First-principles data

V_Ga near the Si$_3$N$_4$/Al$_{0.25}$Ga$_{0.75}$N interface on the polar faces of Al$_{0.25}$Ga$_{0.75}$N, 0.7 Å into the Al0.25Ga0.75N from interface 1, the metal face, (0001), of Al0.25Ga0.75N against Si3N4, at a site bonded to 4 N by HSE06 hybrid DFT (remark: one site in one model; includes a wider rearrangement of the stack; not converged with the cell's size; this method missed its lab check) → Fermi level position above the Al$_{0.25}$Ga$_{0.75}$N VBM where the stable charge state changes between +4 and +3 0.08 eV, thermodynamic transition level (+4/+3), energy below the conduction band edge of Al$_{0.25}$Ga$_{0.75}$N 3.65 eV, trap energy E$_T$ − E$_V$ for the +4/+3 transition, with respect to the a-Si$_3$N$_4$ valence band -0.67 eV, trap depth below the conduction band of amorphous Si$_3$N$_4$, +4/+3 transition 5.11 eV, Fermi level position above the Al$_{0.25}$Ga$_{0.75}$N VBM where the stable charge state changes between +3 and +1 0.92 eV, thermodynamic transition level (+3/+1), energy below the conduction band edge of Al$_{0.25}$Ga$_{0.75}$N 2.80 eV
interstitial O near the interface of SiO$_2$ on the polar faces of Al$_{0.25}$Ga$_{0.75}$N, 0.4 Å into the amorphous SiO2 from interface 2, the N face, (000-1), of Al0.25Ga0.75N against SiO2, bonded to 1 N + 1 Si at charge +1, bonded to 1 Al + 1 Ga + 1 Si at charge -2 by HISS (remark: one site in one model; not converged with the cell's size; the same calculation in HSE06 missed its lab check) → Fermi level position above the Al$_{0.25}$Ga$_{0.75}$N VBM where the stable charge state changes between 0 and -2 3.56 eV
interstitial O near the Al$_2$O$_3$/Al$_{0.25}$Ga$_{0.75}$N(0001) interface, 0.5 Å into the Al0.25Ga0.75N from interface 1, the Ga face, (0001), of Al0.25Ga0.75N against Al2O3, bonded to 1 Al + 3 Ga at charge +2, bonded to 1 Al + 2 Ga at charge -2 by r2SCAN meta-GGA (remark: one site in one model; includes a wider rearrangement of the stack; the defect moves or rebonds away from this site; the same calculation in HSE06 missed its lab check) → Fermi level position above the Al$_{0.25}$Ga$_{0.75}$N VBM where the stable charge state changes between +2 and +1 0.43 eV, Fermi level position above the Al$_{0.25}$Ga$_{0.75}$N VBM where the stable charge state changes between +1 and 0 0.71 eV